Computed values

BaPd3Ga2 [P6/mmm], Au_Pd, substitution level 1/18 by WC → density of electronic states g(E) within roughly 0.4 eV on either side of the Fermi level 0.373 states/eV per atom
Mg2ZrRh [F-43m], In_Mg (next to 4 Mg and 4 Zr), substitution level 1/16 by DFT (r2SCAN) → unit cell dimension a 6.616 Å, ⟨d⟩ from the doped site to its 8 NNs 2.893 Å, volume change per atom 0.354 %
NaCaVO4 [Cmcm], W substituting for V, 1 in 4 by hybrid DFT (HSE06) → substitution energy 3.3 eV
Co3In2O8 [C2/m] by DFT-LDA → density of electronic states g(E) within roughly 0.4 eV on either side of the Fermi level 0.636 states/eV per atom, spin polarization P close to the Fermi level -28.38 %, largest on-site spin moment 0.346 μ_B
Li2SnF6 [P321] by r2SCAN+D3(BJ) → calculated Eg 6.5 eV
ordered Mg0.2Cd0.6Zn0.2Te(11-20) surface [R3m], film 9.0 angstroms in thickness by DFT (PBEsol) → electron affinity (EA) 3.7 eV
Ti2Ru(110) surface [Cmcm], film 8.9 angstroms in thickness by WC → WF 3.6 eV
SrScIn [P4/nmm] by DFT (PBEsol) → elastic tensor component C33 53.59 GPa, elastic tensor component C44 17.60 GPa, VRH Poisson's ratio 0.291, polycrystalline longitudinal sound velocity 3.681 km/s, polycrystalline transverse sound velocity 1.999 km/s, elastic Debye temperature θD 211.3 K
V4Mo5(110) surface [C2/m], film 14.9 angstroms in thickness by DFT (r2SCAN) → ⟨dNN⟩ 2.561 Å, film thickness t from the outermost nuclear positions 13.46 Å, shortest interatomic contact 2.426 Å
TaIrAl [P-62m], neutral Ta_Al, calculated in a cell of 27 atoms by rMGGAC → density of electronic states g(E) within roughly 0.4 eV on either side of the Fermi level 0.452 states/eV per atom
ScCr6Ge6(10-11) surface [P6/mmm], film 3.8 angstroms in thickness by DFT (r2SCAN) (remark: doubtful: the cells may be in different spin or electronic states, so their differences needn't come from the stated change) → density of electronic states g(E) within roughly 0.2 eV on either side of the Fermi level 0.476 states/eV per atom
Cd4HgSeTe4 [Imm2], (100) surface, 9.1 Å film by DFT (PBEsol) → surface energy σ 0.2 J m-2
Ag2Al [P2/m], Mg_Ag (next to 10 Ag and 2 Al), substitution level 1/16 by OFR2 → density of electronic states g(E) within roughly 0.4 eV on either side of the Fermi level 0.261 states/eV per atom
Y6Al2O [Fm-3m], Ge_Al, Ge doping level: 12.5% by DFT (r2SCAN) → unit cell dimension a 9.548 Å, ⟨d⟩ from the doped site to its 12 NNs 3.365 Å, volume change per atom -0.527 %
TaFePd14 [P4/mmm], neutral V_Pd (site 5 of 5), calculated in a cell of 32 atoms by hybrid DFT (HSE06) → density of electronic states g(E) within roughly 0.4 eV on either side of the Fermi level 0.508 states/eV per atom, spin polarization P close to the Fermi level -24.90 %, net spin magnetic moment per cell 10.07 μ_B, largest on-site spin moment 3.852 μ_B
Ra2Sn(311) surface [Fm-3m], film 10.2 angstroms in thickness by r2SCAN+SOC → WF 2.4 eV
zinc blende ZnS [F-43m], Ag_Zn, substitution level 1/27 by DFT (r2SCAN) (remark: doubtful) → net spin magnetic moment per cell 0.250 μ_B, largest on-site spin moment 0.045 μ_B
Zr5AlPb2(101) surface [I4/mcm], film 12.3 angstroms in thickness by r2SCAN+rVV10 → WF 3.7 eV
Ti4Hf3C3N4 [I4mm] by hybrid DFT (HSE06) → formation enthalpy -1.5 eV atom⁻¹
Fe2Pt3 [Fdd2] by BLYP → density of electronic states g(E) within roughly 0.2 eV on either side of the Fermi level 0.783 states/eV per atom, spin polarization P close to the Fermi level -59.80 %, largest on-site spin moment 2.967 μ_B
AgAlS2 [P3m1], Ti_Ag, substitution level 1/9 by PBEsol+SOC → net spin magnetic moment per cell 2.927 μ_B, largest on-site spin moment 1.637 μ_B, maximum absolute site-resolved orbital moment m_orb 0.038 μ_B
ordered Na0.25Li0.75RuO2 [C2/m] by DFT (r2SCAN) → average bond length from Li to its 6 closest atoms 2.070 Å, average bond length from Na to its 6 closest atoms 2.168 Å
Mg2NiO4 [Imma] by hybrid DFT (HSE06) → calculated widest band gap in the vicinity of the Fermi level 2.086 eV, calculated ε(lowest unoccupied) − ε(highest occupied) 2.086 eV
MgYAl(10-10) surface [P6_3/mmc], film 13.1 angstroms in thickness by HSEsol → WF 3.7 eV